{"compound": "Co3CrSe4", "space_group": "No. 215", "method": "DFT-r2SCAN", "asymptotic Curie temperature [K]": -1330}
{"compound": "FeK3O8P2", "space_group": "No. 164", "method": "r²SCAN+U", "asymptotic Curie temperature [K]": -46}
{"compound": "rock-salt vanadium nitride", "method": "DFT-r2SCAN", "asymptotic Curie temperature [K]": -595}
{"compound": "InMnO6Te", "space_group": "No. 7", "method": "r²SCAN+U", "asymptotic Curie temperature [K]": 20}
{"compound": "Sc2Zn3Zr", "space_group": "No. 123", "method": "DFT-r2SCAN", "asymptotic Curie temperature [K]": 47}
{"compound": "CaCuO7P2", "space_group": "No. 2", "method": "r²SCAN+U", "asymptotic Curie temperature [K]": -16}
{"compound": "Cu2InLa3", "space_group": "No. 123", "method": "DFT-r2SCAN", "asymptotic Curie temperature [K]": 59}
{"compound": "Ag2Cu(SeO3)2", "space_group": "C2/m", "method": "r²SCAN+U+rVV10", "asymptotic Curie temperature [K]": 14}
{"compound": "F8Ni3Rb2", "space_group": "No. 12", "method": "r²SCAN+U", "asymptotic Curie temperature [K]": 3.9}
{"compound": "BiIn2O8Ru", "space_group": "No. 65", "method": "DFT-r2SCAN", "asymptotic Curie temperature [K]": -87}
{"compound": "K2NaVOF5", "space_group": "I4mm", "method": "r²SCAN+U", "asymptotic Curie temperature [K]": -0.50}
{"compound": "NiP4O11 (nickel ultraphosphate)", "space_group": "No. 2", "method": "r²SCAN+U", "asymptotic Curie temperature [K]": 1.7}
{"compound": "Y2Co2O7", "space_group": "R-3", "method": "r²SCAN+U", "remark": "Some of its fitted couplings may be false, so none of these values can be relied on", "asymptotic Curie temperature [K]": -82}
{"compound": "AgRhAsO6", "space_group": "P-31c", "method": "DFT-r2SCAN", "asymptotic Curie temperature [K]": 35}
{"compound": "β-chromium phosphate", "method": "r²SCAN+U", "asymptotic Curie temperature [K]": -33}
{"compound": "Li2CuO2 (lithium cuprate)", "space_group": "No. 71", "method": "r²SCAN+U", "asymptotic Curie temperature [K]": 23}
{"compound": "CoLa4LiO8", "space_group": "No. 65", "method": "r²SCAN+U", "asymptotic Curie temperature [K]": -28}
{"compound": "Br6I2PdTl", "space_group": "No. 1", "method": "r²SCAN+rVV10", "asymptotic Curie temperature [K]": -104}
{"compound": "CoF6NaRb2", "space_group": "No. 71", "method": "r²SCAN+U", "asymptotic Curie temperature [K]": -5.7}
{"compound": "MnO6RhV", "space_group": "No. 163", "method": "r²SCAN+U", "asymptotic Curie temperature [K]": -57}
{"compound": "NaO8Os2Rb3", "space_group": "No. 164", "method": "DFT-r2SCAN", "asymptotic Curie temperature [K]": -32}
{"compound": "AgO6WZn2", "space_group": "No. 1", "method": "DFT-r2SCAN", "remark": "Some of its fitted couplings may be false, so none of these values can be relied on", "asymptotic Curie temperature [K]": -4.0}
{"compound": "Sr3RhO6", "space_group": "R-3", "method": "DFT-r2SCAN", "asymptotic Curie temperature [K]": -49}
{"compound": "STeV", "space_group": "No. 12", "method": "DFT-r2SCAN", "asymptotic Curie temperature [K]": 410}